Formula	Symmetry	Case	experiment	Theory	Remark	Result
Fe4CoNi	P2/m	-	-	HSE12s	-	electronic DOS in a window of about ±0.4 eV centered on the Fermi energy 0.273 states/eV per atom; spin polarization P close to the Fermi level -18.41 %; highest spin magnetic moment among all atomic sites 3.525 μB
Heusler Co₂MnSb	Fm-3m	-	-	RPA@PBEsol	doubtful: it includes the strain energy of another functional's geometry	E_f -0.13 eV per atom
HfNbMo3	R3m	-	-	MACE-MPA-0 (machine-learned potential)	without LO-TO splitting	ω_max(Γ) 225 cm⁻¹
Ta₄WMoPt₂	Amm2	-	-	PET-OMAD-S (machine-learned potential)	-	softest optical mode frequency at q = 0 (negative if unstable) 78.58 cm⁻¹
TiNb₂CN₂	I4/mmm	-	-	PBEsol	-	E_f -1.22 eV per atom
Ir2NiGa	P4/mmm	-	-	PBEsol	-	volume per atom 12.9 A^3/atom
K4SnPbSe2Te2	Pm	-	-	r2SCAN+D3(BJ)	doubtful: it includes the strain energy of another functional's geometry	E_f -0.98 eV per atom
BeSe	P4₂/mnm	+2% strain along [001], no Poisson relaxation	unstrained BeSe (zincblende, F-43m): smallest direct gap 5.5 eV (direct gap at zone centre)	PBEsol0	-	theoretical minimum direct band gap 4.689 eV; E(ε) − E(0) 3.309 meV per atom; σ (uniaxial, tension positive) 3.192 GPa
ScIn₅N₆	P-4m2	-	-	r²SCAN	-	volume per atom 15.5 A^3/atom
NaYIn₂Br₆	R3	shear strain of +1.8% between the [0001] and [11-20] directions	-	r²SCAN	-	softest optical mode frequency at q = 0 (negative if unstable) 27.91 cm⁻¹; mean high-frequency relative permittivity 3.708; n_∞ (orientational average) 1.926
Ag₄NiAu	P4/mmm	at the lattice parameters of Rh₄NiAu	-	WC	-	electronic DOS in a window of about ±0.2 eV centered on the Fermi energy 0.390 states/eV per atom
Rb₂CdF₂Br₂	I4/mmm	-	-	r²SCAN	-	crystal density 4.474 g/cm³; ⟨d_NN⟩ 2.631 Å; a-axis length 4.674 Å; cell parameter along the c axis 16.35 Å; mean distance between the Br site and its first-shell neighbors 2.676 Å
MnPt₈	I4/mmm	shear strain of +2.25% between the [100] and [001] directions	-	r²SCAN	-	softest optical mode frequency at q = 0 (negative if unstable) 93.07 cm⁻¹
InGaAl2N4	C2/m	at 7.5 GPa	-	r²SCAN	-	longest Ga bond length in the first coordination shell 2.146 Å; ΔV/V_0 -2.918 %
ScZrIr₂	C2/m	-	-	HISS	-	electronic DOS in a window of about ±0.4 eV centered on the Fermi energy 0.282 states/eV per atom
La₂GaSi₃	Pmm2	at the lattice parameters of Sr₂GaSi₃	-	r²SCAN	-	electronic DOS in a window of about ±0.2 eV centered on the Fermi energy 0.552 states/eV per atom; free-carrier plasma energy averaged over all directions 4.603 eV; direction-averaged ρλ 14.83 10⁻¹⁶ Ω m²
In2B2AsBi3	C2	-	-	PBEsol	-	theoretical VBM–CBM gap 0.00 eV
NaLi₃Sr₂Te₄	Cm	-	-	r²SCAN	-	mean distance between the Te site and its first-shell neighbors 3.071 Å
HfTiGe₂C₄	P3m1	-	-	HSE06	doubtful	m_h* (harmonic average over directions) 0.468 m_e
Cd₂HgZnSe₄	Amm2	-	-	LDA	-	E_f -0.47 eV per atom
Zr₃Ti₃Ge₂Sb	P-62m	-	-	HSE06	-	E_f -0.78 eV per atom
TaMo2CrO6	R3	-	-	PBEsol	doubtful	bulk modulus B 230 GPa
InSbO₃	R3m	under 1.5 GPa pressure	-	r²SCAN	-	a-axis length 5.941 Å; cell parameter along the c axis 7.603 Å; crystal density 6.100 g/cm³; ⟨d_NN⟩ 2.014 Å
In₅N₃P₂	R-3m	-	-	PBEsol	-	c33 203.7 GPa; c44 63.77 GPa; ν (Hill average) 0.320; speed of sound (longitudinal, polycrystalline) 5.112 km s⁻¹; polycrystalline transverse sound velocity 2.628 km s⁻¹; elastic-constant Debye temperature T_D 351.3 K
FeSb₂	I4/mcm	at the lattice parameters of FeBi₂	-	TM	-	net magnetization 0.84 μB per atom
Cu₃ZnGa₂	P4/mmm	-	-	PBEsol	-	electronic DOS in a window of about ±0.2 eV centered on the Fermi energy 0.224 states/eV per atom; free-carrier plasma energy averaged over all directions 7.859 eV; ω_p (basal plane) 8.196 eV; Drude plasma energy ħω_p along the c axis 7.139 eV; direction-averaged ρλ 9.984 10⁻¹⁶ Ω m²; ρλ figure of merit for basal-plane transport 9.121 10⁻¹⁶ Ω m²
Hf₃Si₅	P-62m	-	-	HSE06	-	softest optical mode frequency at q = 0 (negative if unstable) 88.07 cm⁻¹
Co₅Al₂	R-3m	-	-	r²SCAN	doubtful	softest optical mode frequency at q = 0 (negative if unstable) 152.5 cm⁻¹
SrMg₃SnN₄	Cm	+1.5% biaxial strain parallel to (001)	-	HSE06	-	softest optical mode frequency at q = 0 (negative if unstable) 59.31 cm⁻¹
AuAlSe2	R-3m	-	-	AM05	-	E_f -0.45 eV per atom
In2Se	Cmcm	-	-	r²SCAN	-	electronic DOS in a window of about ±0.2 eV centered on the Fermi energy 0.215 states/eV per atom
CdHg₂S₃	Imm2	at the lattice parameters of MgHg₂S₃	-	HSE06	-	theoretical VBM–CBM gap 0.99 eV